An Al–F defect pair (Al_{Ge}–F_{O}) in α-quartz germanium dioxide in #152 (charge +1, spin 1/2, about C1 symmetry, nucleus: Ge with 4 O at 1.72 to 1.84 Å, 1.84 Å from the atom with the most spin) was studied in HSE06 (remark: HSE06, which gave the structure, may spread the hole too far; the isotropic part lacks core polarization), where its smallest-magnitude principal value of the ⁷³Ge hyperfine tensor equals 11.1 MHz, its germanium-73 hyperfine tensor eigenvalue with the middle absolute value equals 11.5 MHz and its ⁷³Ge principal hyperfine coupling constant (largest in magnitude) equals 12.4 MHz.
Within HSE06, a Cd atom occupying a Si lattice site (Cd_{Si}) in zinc blende Si0.5Ge0.5 (an ordered alloy, charge 0, spin 1, about C3v symmetry, nucleus: Ge with 4 Si at 2.40 to 2.41 Å, 3.81 Å from the atom with the most spin, mean of 6 alike) (remark: the ground state is unsure; probably depends on the cell's size; the isotropic part lacks core polarization) is found to have a smallest-magnitude principal value of the ⁷³Ge hyperfine tensor of -1.33 MHz, a germanium-73 hyperfine tensor eigenvalue with the middle absolute value of -1.40 MHz and a ⁷³Ge principal hyperfine coupling constant (largest in magnitude) of -4.62 MHz.
Within HSE06, a Sn–H defect pair (Sn_{Ge}–H_{i}) in alpha-germanium (at the measured lattice, charge 0, spin 1/2, about C3v symmetry, nucleus: Ge with 4 Ge at 2.44 to 2.45 Å and 1 H at 2.77 Å, 3.97 Å from the atom with the most spin, mean of 3 alike) (remark: this charge is never the stable one; sensitive to the k-mesh; the isotropic part lacks core polarization) is found to have a smallest-magnitude principal value of the ⁷³Ge hyperfine tensor of -21.7 MHz, a germanium-73 hyperfine tensor eigenvalue with the middle absolute value of -21.9 MHz and a ⁷³Ge principal hyperfine coupling constant (largest in magnitude) of -29.4 MHz.
Within HSE06, Ge on Si's site next to interstitial Na in α-quartz SiO2 in P3221 (charge 0, spin 1/2, about C1 symmetry, nucleus: Ge with 4 O at 1.82 to 1.91 Å, part of the defect and with the most spin) (remark: this charge is never the stable one; the isotropic part lacks core polarization) is found to have a smallest-magnitude principal value of the ⁷³Ge hyperfine tensor of -755 MHz, a germanium-73 hyperfine tensor eigenvalue with the middle absolute value of -759 MHz and a ⁷³Ge principal hyperfine coupling constant (largest in magnitude) of -799 MHz.